PBEsol on HSE06 geometries predicts that Ru on Zn's site in wurtzite ZnO [P63mc] (charge +3, spin 1/2, about Cs symmetry, nucleus: Ru with 5 O at 1.77 to 2.08 Å, part of the defect and with the most spin) (remark: not checked against measurements) has a quadrupolar coupling constant of ruthenium-101 of -251 MHz.